Compound & Case & Functional & Remark & Core-level Al 2p3/2 binding-energy shift (relative to the substrate's own line) [eV] \\
\hline
a-Al2O3 (7.2 F/nm²) & surface Al atom (bonded to 4 O and F, and to O of the adsorbate; 1.8 Å below the adsorbate-free surface's top heavy atom) beside intact adsorbed H2O2, coverage 0.90 per nm² & HSE06 ΔSCF on r2SCAN+rVV10 geometries & its lab check passed, but had no case like this; one small patch, and a learned potential made the glass; the surface is metastable, as it has a lower form; a bond of the surface opens & 0.68 \\
clean AlN(10-10) slab & surface Al atom (bonded to 3 N, and to F of the adsorbate; level with the adsorbate-free surface's top heavy atom; one of 4 alike) beside reacted MoF6 (split into F4Mo (on Al and N) and 2 × F (on Al)), coverage 1.08 per nm² & PBEsol ΔSCF on r2SCAN+rVV10 geometries & its lab check passed, but had no case like this; other products may be lower & 0.54 \\